First-principles data

Q: What does DFT-r2SCAN give for a Ga atom (bonded to 4 O; 3.91 Å from the defect) (the higher in coupling of 2 such) at interstitial H (charge -1; as H on metal; nearest metals Ga at 1.6 Å, Ga at 1.7 Å, Ga at 2.8 Å, Ga at 3.0 Å and Ga at 3.1 Å) in amorphous Ga-Zn oxide (Ga:Zn = 5:1) (remark: such values missed their lab check; a learned potential made the glass; usually not the lowest form at this charge)?
A: The ⁷¹Ga quadrupole coupling C_Q (eQV_zz/h) is 23.6 MHz and the EFG asymmetry parameter η is 0.48.

Task: estimate the LAK on r²SCAN geometries result for a Ga atom (bonded to 4 O; 3.55 Å from the defect) at an O vacancy (charge +2; the missing O was bonded to 3 Ga; nearest metals Ga at 2.2 Å, Ga at 2.6 Å, Ga at 2.9 Å, Ga at 3.1 Å and Ga at 3.1 Å) in amorphous InGaO_x (In/Ga = 1/5) (remark: such values missed their lab check; a learned potential made the glass).
Answer: ⁷¹Ga quadrupole coupling C_Q (eQV_zz/h) -22.2 MHz